TaIrSi(210) surface [No. 62] was studied in r2SCAN+rVV10, where its electron work function equals 4.8 eV.

In experiments on VSi2 (P6222), the work function is 3.2 eV (298 K). Within r2SCAN, C40 VSi2(11-20) surface [No. 181] is found to have an electron work function of 4.3 eV.

Within r2SCAN, antiperovskite Y3SnC(110) surface is found to have an electron work function of 2.6 eV.

RuIr5(151) surface [No. 65] was studied in r2SCAN, where its electron work function equals 5.2 eV.

NiAs-type MnSb(21-30) surface [No. 194] was studied in r2SCAN, where its electron work function equals 4.5 eV.

The (103) surface of Cu3Au4 [I4/mmm] was studied in RPBE, where its electron work function equals 4.6 eV.

FeCo3Ga2(102) surface [No. 123] was studied in r2SCAN, where its electron work function equals 4.4 eV.

The (111) surface of Dy2Rh3Si5 [C2/c] was studied in r2SCAN, where its electron work function equals 4.1 eV.

Within r2SCAN, CaLa8Ir4(100) surface [No. 12] is found to have an electron work function of 2.6 eV.

Nb6RuPd(110) surface [No. 200] was studied in r2SCAN, where its electron work function equals 3.9 eV.

The (100) surface of Hf2Pd2In [P4/mbm] was studied in r2SCAN, where its electron work function equals 4.4 eV.

Heusler Co2TiSn(111) surface was studied in r2SCAN, where its electron work function equals 3.4 eV.

Within PBEsol, La2InO2(107) surface [No. 139] is found to have an electron work function of 3.0 eV.

Within PBEsol, Y4GeSe3(100) surface [No. 139] is found to have an electron work function of 3.0 eV.

Cu2C3S3(111) surface [No. 2] was studied in r2SCAN, where its electron work function equals 5.1 eV.

NdPt2AlSi(100) surface [No. 129] was studied in r2SCAN, where its electron work function equals 4.0 eV.